Calculated properties

| crystal | case | method | remark | ⁷¹Ga NMR quadrupolar coupling parameter C_Q [MHz] | asymmetry η_Q of the quadrupole coupling tensor |
|---|---|---|---|---|---|
| glassy InGaZnO4 | Ga atom (bonded to 5 O at 1.91 to 2.01 Å), defect-free, quenched sample 6 | r²SCAN | such values missed their lab check; a learned potential made the glass | 22.2 | 0.41 |